Calculated properties

Calculations on Hf2PdCu [P4/mmm] with rev-vdW-DF2 (remark: doubtful: it includes the strain energy of another functional's geometry) yield a formation energy of -0.4 eV/atom.
Calculations on Sc3Ru3ZnGa8 [R3m] (close pair) with GGA-PBEsol yield a density of states within about 0.4 eV of the Fermi level of 0.392 states/eV per atom.
Calculations on the point defect Sb_Si in A15 trichromium silicide (1/8 substitution) with SCAN (remark: doubtful: it includes the strain energy of another functional's geometry) yield a substitution energy of 2.4 eV.
With HSE, we obtain for a (110) film of Sc2PtPd (about 9 Å thick, with Li for the outermost Pd) a work function of 3.6 eV.
With r²SCAN, we obtain for the point defect Tc_Mn in a sheet of Mn2NiO8 (1/6 substitution) a lattice constant a of 4.998 Å, a height between the outermost atoms of 6.715 Å, a mean distance from the doped site to its 4 nearest neighbours of 1.716 Å and a change in area per atom of 2.332 %.
With GGA-PBEsol, we obtain for a (100) slab of Co2N (dicobalt nitride) [Pnnm] (4.2 Å thick layer) a work function of 4.7 eV.
With LDA, we obtain for the point defect Ge_i (q = 0) in Co3NiGe8 [C2] (36-site supercell, all Δμ = 0 relative to the elemental phases) (remark: doubtful: it includes the strain energy of another functional's geometry) a formation energy of 2.1 eV.
With PET-MAD-S 1.6+D3(BJ) (machine-learned potential), we obtain for BaSr5Au4Zn4As8 [C2/m] a shear modulus (Hill average) of 32.03 GPa, a Young's modulus (Hill average) of 81.47 GPa, a highest zone-centre vibration of the computed cell of 214.6 cm⁻¹, an energy of mixing from Ba3Au2Zn2As4 and Sr3Au2Zn2As4 in the P-3m1 structure of 3.846 meV/atom, a Poisson's ratio (Hill average) of 0.272 and a longitudinal speed of sound in a polycrystal of 3.811 km/s.
Calculations on Zn2GaMg [P-1] with r²SCAN yield a volume of 17 Å³/atom.
With r²SCAN, we obtain for the point defect Co_Nb (q = 0) in NbCo4Cu [F-43m] (24-atom simulation cell) a mean outward shift of the defect site's first shell of neighbours of -0.026 Å and a largest shift of a host atom of 0.031 Å.
With AM05, we obtain for the point defect V_Mn (q = 0) (site 2 of 3) in Mn3WO6 [R3] (40-atom simulation cell) a net spin moment of the cell of 17 μB and a largest spin moment on one atom of 4.454 μB.
With GGA-PBEsol, we obtain for Rb substituting for K in KIBr6 [C2/m] (1 in 4) a substitution energy of -0.1 eV.
With r2SCAN+D3(BJ), we obtain for In substituting for Zr in ZrGe2N4 [Cc] (25% In) a net spin moment of the cell of 1 μB and a largest spin moment on one atom of 0.544 μB.
Calculations on a (11-20) slab of Ga3BN3P [P3m1] (4.8 Å thick layer) with WC yield an electron affinity of 4.2 eV.
Calculations on a (0001) slab of HfTa2Nb2 [R-3m] (9.5 Å thick layer) with GGA-PBEsol yield a density of states within about 0.2 eV of the Fermi level of 1.429 states/eV per atom.
Calculations on the point defect V_La (q = 0) (site 2 of 2) in La5AlSe8 [I-4] (28-site supercell, all Δμ = 0 relative to the elemental phases) with LDA (remark: doubtful: it includes the strain energy of another functional's geometry) yield a formation energy of 3.5 eV.
Calculations on the point defect V_Y (q = 0) in YZnGa2 [P4/mmm] (32-atom simulation cell) with LDA yield a density of states within about 0.4 eV of the Fermi level of 0.402 states/eV per atom.
With GGA-PBEsol, we obtain for a (110) slab of SnSTe [Imma] (11.1 Å thick layer) a calculated smallest direct gap of 0.241 eV.
Calculations on Sc substituting for Y in La2YSnN [P2/m] (1 in 6) with r²SCAN yield a substitution energy of 0.1 eV.
With r²SCAN, we obtain for Ca5Sn2Sb [Fmmm] a density of states within about 0.4 eV of the Fermi level of 0.286 states/eV per atom.
Calculations on K3In2Br5 [I4/mmm] with GGA-PBEsol yield a bulk modulus of 18 GPa.
With HSE, we obtain for Cs2RbK2LiBi2 [R3m] a volume of 44 Å³/atom.
With HSE, we obtain for ZrNbN [P4/nmm] (remark: doubtful: it includes the strain energy of another functional's geometry) a formation energy of -1.2 eV/atom.
With GGA-PBEsol, we obtain for a neutral Mn interstitial in Sc2TiMnSi2 [P-4m2] (24-atom cell) (remark: doubtful) a density of states within about 0.4 eV of the Fermi level of 0.847 states/eV per atom, a spin polarisation near the Fermi level of 0.22 %, a net spin moment of the cell of 1.996 μB and a largest spin moment on one atom of 1.226 μB.